Calculated properties

Crystal & Case & Theory & Remark & Relative energy with respect to the wurtzite phase [meV per formula unit] \\
\hline
Ca/Ge co-substituted GaN in the layered hexagonal phase, kept flat, with cation-site fractions of 4.17% and 4.17%, respectively & zero external stress, random alloy modelled by one Ga44Ca2Ge2N48 SQS & HSE06 on r²SCAN+rVV10 geometries & not checked against measurements & 467.2 \\
layered hexagonal (held flat) ZnO with La on 4.17% of the cation sites and compensating vacancies on 2.08% of the cation sites & stress-free, one quasi-random Zn45La2O48 cell & HSE06 on r²SCAN+rVV10 geometries & not checked against measurements & 138.4 \\
layered hexagonal (held flat) Al0.75Sc0.25N with Ca on 2.08% of the cation sites and O on 2.08% of the anion sites & stress-free, one quasi-random Al35Sc12CaN47O cell & HSE06 on r²SCAN+rVV10 geometries & not checked against measurements & 119.4 \\
B3-type ZnO with cation-site occupancies of 16.7% Na and 16.7% In & zero external stress, random alloy modelled by one Zn32Na8In8O48 SQS & r²SCAN+rVV10 & not checked against measurements & 9.1 \\
Mg/Ge co-substituted AlN in the layered hexagonal phase, kept flat, with cation-site fractions of 16.7% and 16.7%, respectively & zero external stress, random alloy modelled by one Al32Mg8Ge8N48 SQS & r2SCAN & not checked against measurements & 261.2 \\